Computed values

[r2SCAN+rVV10] uncovered (110) face of tungsten, C atom (in C8H10O2Ru; bonded to O and Ru, and to 2 W of the surface) of the adsorbed product of the step Ru(dmbd)(CO)3 → Ru(dmbd)(CO)2* + CO* (dmbd = 2,3-dimethylbutadiene), adsorbed at an areal density of 0.88/nm² (remark: the product may have lower forms): carbon–oxygen bond length = 1.27 Å, carbon–ruthenium bond length = 1.95 Å, shortest adsorbate–surface C–W distance = 2.17 Å, distance from C to the farthest surface W atom bonded to it = 2.29 Å, vertical offset Δz from the highest non-H atom of the pre-adsorption surface = 1.8 Å
[HSE06 at r2SCAN's lattice] low quartz (silica), defect pair of a carbon-on-oxygen substitution and a hafnium-on-silicon substitution, C1 geometry, q = +1: length of the defect's C-O bond = 1.355 Å
[r2SCAN+rVV10] uncovered (111) face of iridium, C atom (bonded to O and S, and to Ir of the surface) of intact adsorbed COS, adsorbed at an areal density of 0.98/nm² (remark: at best metastable, as a reacted form is lower): carbon–oxygen bond length = 1.22 Å, carbon–sulfur bond length = 1.67 Å, length of the C-Ir bond to the substrate = 1.98 Å, vertical offset Δz from the highest non-H atom of the pre-adsorption surface = 2.0 Å
[r2SCAN+rVV10] (0001) surface of ruthenium with every fcc hollow occupied by one hydrogen atom, C atom (bonded to O, and to Ru of the surface) of intact adsorbed CO, adsorbed at an areal density of 0.99/nm²: carbon–oxygen bond length = 1.15 Å, length of the C-Ru bond to the substrate = 1.85 Å, vertical offset Δz from the highest non-H atom of the pre-adsorption surface = 2.3 Å
[r2SCAN+rVV10] amorphous Si3N4 with 4.3 NH2 and 4.3 NH per nm², C atom (in C5HF6O2, which has no bond to the surface; bonded to O and 2 C; one of 2 alike) of reacted hexafluoroacetylacetone (enol) (split into C5HF6O2 (with no bond to the surface) and H (on N)), coverage 0.86 per nm² (remark: one small patch, and a learned potential made the glass; the surface is metastable, as it has a lower form; other products may be lower): carbon–oxygen bond length = 1.24 Å, length of the shortest carbon–carbon bond = 1.41 Å, maximum bond distance r_max(C–C) = 1.55 Å, vertical offset Δz from the highest non-H atom of the pre-adsorption surface = 1.4 Å
[PBEsol at r2SCAN's lattice] sapphire (alumina), defect pair of a carbon-on-oxygen substitution and a hafnium-on-aluminum substitution, C1 geometry, q = +1: length of the defect's C-O bond = 1.664 Å
[r2SCAN+rVV10] clean C54-TiSi2(001), C atom (bonded to O and W, and to 2 Si and Ti of the surface; one of 2 alike) of intact adsorbed W(CO)6, adsorbed at an areal density of 0.64/nm² (remark: the thin slab distorts; the surface is metastable, as it has a lower form; at best metastable, as a reacted form is lower): carbon–oxygen bond length = 1.40 Å, carbon–tungsten bond length = 2.32 Å, shortest adsorbate–surface C–Si distance = 1.90 Å, distance from C to the farthest surface Si atom bonded to it = 1.98 Å, length of the C-Ti bond to the substrate = 2.18 Å, vertical offset Δz from the highest non-H atom of the pre-adsorption surface = 1.2 Å
[r2SCAN+rVV10] NiSi(010) (clean surface, Pnma indexing, b = shortest axis), C atom (in CO; bonded to O, and to Ni of the surface) of reacted Cr(CO)6 (split into C5CrO5 (on Ni and Si) and CO (on Ni)), adsorbed at an areal density of 0.89/nm² (remark: the thin slab distorts; the surface is metastable, as it has a lower form; other products may be lower): carbon–oxygen bond length = 1.14 Å, length of the C-Ni bond to the substrate = 1.79 Å, vertical offset Δz from the highest non-H atom of the pre-adsorption surface = 1.9 Å
[r2SCAN+rVV10] uncovered (110) face of molybdenum, C atom (in CO; bonded to O, and to 3 Mo of the surface; one of 2 alike) of the adsorbed product of the step Co(C5H5)(CO)* → Co(C5H5)* + CO* (earlier: CoCp(CO)2 dissociates at its bond to CO), adsorbed at an areal density of 0.89/nm² (remark: the product may have lower forms): carbon–oxygen bond length = 1.27 Å, shortest adsorbate–surface C–Mo distance = 1.96 Å, distance from C to the farthest surface Mo atom bonded to it = 2.33 Å, vertical offset Δz from the highest non-H atom of the pre-adsorption surface = 1.4 Å
[r2SCAN+rVV10] uncovered (111) face of rhodium, C atom (in C4MoO4; bonded to O and Mo, and to Rh of the surface) of reacted Mo(CO)6 (split into C4MoO4 (on Rh) and 2 × CO (on Rh)), adsorbed at an areal density of 1.01/nm² (remark: other products may be lower): carbon–oxygen bond length = 1.17 Å, carbon–molybdenum bond length = 1.99 Å, length of the C-Rh bond to the substrate = 2.31 Å, vertical offset Δz from the highest non-H atom of the pre-adsorption surface = 2.3 Å
[r2SCAN+rVV10] (111)-oriented CoSi2 with a bare surface ending in the atomic planes Si, Co, Si, C atom (in C5O5W; bonded to O and W; one of 5 alike) of reacted W(CO)6 (split into C5O5W (on Co and Si) and CO (on Co)), adsorbed at an areal density of 0.91/nm² (remark: other products may be lower): carbon–oxygen bond length = 1.15 Å, carbon–tungsten bond length = 2.05 Å, vertical offset Δz from the highest non-H atom of the pre-adsorption surface = 2.6 Å
[r2SCAN+rVV10] bare RuAl(110), C atom (in CO; bonded to O, and to Ru of the surface) of reacted COS (split into CO (on Ru) and S (on Al and Ru)), coverage 1.00 per nm² (remark: other products may be lower): carbon–oxygen bond length = 1.15 Å, length of the C-Ru bond to the substrate = 1.87 Å, vertical offset Δz from the highest non-H atom of the pre-adsorption surface = 2.0 Å
[r2SCAN+rVV10] OH-terminated m-HfO2(-111) (terminal OH: 2.3 nm⁻², bridging OH: 2.3 nm⁻²), C atom (bonded to O, and to Hf of the surface) of intact adsorbed CO, adsorbed at an areal density of 0.76/nm²: carbon–oxygen bond length = 1.12 Å, length of the C-Hf bond to the substrate = 2.54 Å, vertical offset Δz from the highest non-H atom of the pre-adsorption surface = 0.6 Å
[r2SCAN+rVV10] bare Si(100) in the p(2×2) buckled-dimer reconstruction, C atom (bonded to O and Co; one of 2 alike) of intact adsorbed Co(CO)3(NO), adsorbed at an areal density of 0.85/nm²: carbon–oxygen bond length = 1.15 Å, carbon–cobalt bond length = 1.75 Å, vertical offset Δz from the highest non-H atom of the pre-adsorption surface = 2.2 Å
[PBEsol at r2SCAN's lattice] c-indium oxide, defect pair of a carbon-on-oxygen substitution and a tungsten-on-indium substitution, C1 geometry, q = +3: length of the defect's C-O bond = 1.499 Å
[r2SCAN+rVV10] bare TiN(100), C atom (bonded to O, and to Ti of the surface) of intact adsorbed CO, coverage 0.86 per nm²: carbon–oxygen bond length = 1.14 Å, length of the C-Ti bond to the substrate = 2.14 Å, vertical offset Δz from the highest non-H atom of the pre-adsorption surface = 2.1 Å